With r2SCAN+D3(BJ), we obtain for ordered Mg0.75Cd0.25O (No. 47) (+1.5% uniaxial deformation along [100]) a static permittivity of 16.
Calculations on ordered Ba0.5Sr0.5CaSn (No. 31) with hybrid DFT (HSE06) yield a mean distance from Sr to its 16 nearest neighbours of 4.054 Å.